Computed values

* gaseous TaF2(NH2)⁻, doublet, anion of: amidodifluorotantalum: ωB97X-D3(BJ) r(Ta-F) (center to ligand) 1.920 angstrom, distance between Ta and N 2.004 angstrom, F–Ta–F interatomic angle 141 degrees, θ_F-Ta-N 110 degrees
* gas-phase proton-transfer reaction TaF5 + HI → TaF4I + HF: ωB97X-D3(BJ) reacting Ta-F bond length in reactant 1 1.85 angstrom, Mayer's bond order for the reacting tantalum-fluorine bond in the first-listed reactant 1.07, net charge on the Ta atom in reactant 1 by Hirshfeld partitioning 1.04 e, d(H–I) of the reacting bond in the second reactant 1.61 angstrom, second-reactant Mayer bond order for the H–I bond that undergoes reaction 0.99